DFT results

Formula	Symmetry	Method	Remark	Result
InAlS$_{3}$	C2/m, No. 12	MACE-MPA-0+D3(BJ) (machine-learned potential)	without LO-TO splitting	top zone-centre optical mode 492 cm^-1
Hg4ZnS3Se2	R3m	HSEsol	-	calculated lowest direct bandgap 0.247 eV
Cs$_{2}$Na$_{2}$PoTe	Imma, No. 74	PET-MAD-S 1.6 (machine-learned potential)	-	formation energy per atom -1.2 eV atom⁻¹
TiRuFeGe	F$\bar{4}$3m, No. 216	HISS	-	conduction-band effective mass 0.50 m₀